| compound | symmetry | case | method | result |
|---|---|---|---|---|
| TiPtGe2 | No. 26 | - | PET-OMat-S (machine-learned potential) | modulus of rigidity (Hill average) 39.18 GPa; Young's modulus E in the Hill approximation 106.2 GPa; Hill-averaged Poisson ratio 0.356; isotropic aggregate VP 4.304 km s⁻¹; speed of sound (shear waves, polycrystal) 2.038 km s⁻¹; Debye characteristic temperature from elastic data 265.1 K |
| RuRh2Ga3 | P4/mmm | (101) surface, 8.5 Å film | HISS | WF 4.30 eV |